transition-state theory on PBEsol with r2SCAN+rVV10's prefactor gives one Ag atom adsorbed on Si(111) with each topmost Si atom capped by a single H (remark: the same calculation in r2SCAN+rVV10 missed its lab check on barriers) a k_hop per path along the easiest direction (T = 25 °C) of 7.2e+08 s⁻¹, a k_hop per path along the easiest direction (T = 100 °C) of 3.6e+09 s⁻¹, a k_hop per path along the easiest direction (T = 250 °C) of 2.2e+10 s⁻¹ and a k_hop per path along the easiest direction (T = 400 °C) of 6.1e+10 s⁻¹.
optB88-vdW//rev-vdW-DF2 predicts that the reaction BC* → B* + C* on Si-terminated NbSi2(10-12) (remark: the same calculation in rev-vdW-DF2 missed its lab check; the saddle has no imaginary mode on a rigid slab; the surface itself rearranges; the barrier may be too low, as DFT didn't follow the whole path) has a transition-state energy relative to the adsorbed reactant of 1.31 eV.
HSE06 on r2SCAN geometries gives an O atom (bonded to 2 In, 1 Ga and 1 Zn; 3.63 Å from the defect) at an O vacancy (charge +2; the missing O was bonded to 2 In and 1 Ga; nearest metals Ga at 2.2 Å, In at 2.5 Å, In at 2.6 Å, Ga at 3.1 Å and In at 3.4 Å) in In-Ga-Zn oxide (amorphous, 1:4:1 metal atomic ratio) (remark: such values missed their lab check; a learned potential made the glass) a ¹⁷O quadrupole coupling C_Q (eQV_zz/h) of -3.48 MHz.
LAK on r2SCAN geometries gives a Ga atom (bonded to 4 O; 3.39 Å from the defect) at interstitial H (charge +1; as a hydroxyl; nearest metals Ga at 2.4 Å, Ga at 2.6 Å, Ga at 2.6 Å, Ga at 2.8 Å and Ga at 3.4 Å) in amorphous ternary oxide containing gallium and zinc in a mole ratio of 5 to 1 (remark: such values missed their lab check; a learned potential made the glass; includes a lasting rearrangement of the glass) a ⁷¹Ga quadrupole coupling C_Q (eQV_zz/h) of -10.6 MHz.